Formula & Symmetry & Theory & Theoretical E$_{g}$ [eV] \\
\hline
BaTeO4 & Pbcn & HSE06 hybrid DFT & 4.27 \\
zircon-type ThGeO$_{4}$ & - & DD-RSH-CAM with spin-orbit coupling & 7.34 \\